First-principles data

1. RuIn2 (P4/mmm), neutral In-on-Ru antisite, 24-atom cell, In-rich: AM05 (remark: doubtful: it includes the strain energy of another functional's geometry) defect formation energy 1.57 eV
2. Ni6AuAg3In2 (No. 156), neutral missing In atom (VIn) (13-fold site), 36-atom cell, from the pure elements: PBEsol defect formation energy 2.29 eV
3. Ba2Au3Sn4As (No. 115), neutral missing Ba atom (VBa), 30-atom cell, from the pure elements: LDA (remark: doubtful: it includes the strain energy of another functional's geometry) defect formation energy 4.35 eV
4. Ag2Al (No. 189), neutral missing Al atom (VAl) (site 2 of 2), 27-atom cell, Al-rich: PET-OMAD-S (machine-learned potential) defect formation energy 0.76 eV
5. Mg3Pb5S8 (No. 38), neutral missing Pb atom (VPb) (site 2 of 4), 32-atom cell, from the pure elements: LDA (remark: doubtful: it includes the strain energy of another functional's geometry) defect formation energy 2.17 eV
6. TiNb3C2N2 (No. 160), neutral missing N atom (VN) (next to 3 Nb and 3 Ti), 32-atom cell, from the pure elements: HSE06 (remark: doubtful: it includes the strain energy of another functional's geometry) defect formation energy 1.74 eV
7. Ca5VO6 (No. 12), neutral missing Ca atom (Va_Ca) (site 2 of 3), 36-atom cell, from the pure elements: r²SCAN+D3(BJ) (remark: not the ground state; doubtful: it includes the strain energy of another functional's geometry) defect formation energy 3.18 eV
8. Ti6NbMoC4 (No. 160), neutral Nb-on-Ti antisite defect (NbTi) (site 2 of 2), 24-atom cell, from the pure elements: HSE06 (remark: doubtful: it includes the strain energy of another functional's geometry) defect formation energy 0.33 eV
9. Sb2SeTe2 (P-1), neutral Sb vacancy (next to 2 Se and 4 Te), 30-atom cell, from the pure elements: r²SCAN+D3(BJ) (remark: doubtful: it includes the strain energy of another functional's geometry) defect formation energy 1.43 eV
10. TaNi5 (No. 216), neutral Ni-on-Ta antisite defect (NiTa), 24-atom cell, Ni-rich: MACE-MPA-0 (machine-learned potential) defect formation energy 1.69 eV
11. BaUSi2O8 (No. 63), neutral Si self-interstitial (Si_i), 24-atom cell, from the pure elements: MACE-MPA-0 (machine-learned potential) defect formation energy 3.84 eV
12. Sc2Te (I4/mmm), neutral Sc-on-Te antisite, 30-atom cell, Sc-rich: r²SCAN+D3(BJ)-ATM+SOC defect formation energy 1.72 eV
13. Hf4InGa (P4/mcc), neutral In-on-Ga antisite, 24-atom cell, from the pure elements: optB88-vdW (remark: doubtful: it includes the strain energy of another functional's geometry) defect formation energy 1.33 eV
14. In9Sn2Bi (No. 123), neutral Sn-on-In antisite defect (SnIn) (site 1 of 4), 24-atom cell, from the pure elements: r²SCAN+SOC (remark: doubtful: it includes the strain energy of another functional's geometry) defect formation energy 0.26 eV
15. Y3TiGa12 (No. 123), neutral Ti-on-Y antisite defect (TiY) (site 1 of 2), 32-atom cell, from the pure elements: PBEsol defect formation energy 1.05 eV
16. LaYCu2O2Te2 (No. 99), neutral missing O atom (VO), 32-atom cell, from the pure elements: MACE-MPA-0+D3(BJ) (machine-learned potential) defect formation energy 5.71 eV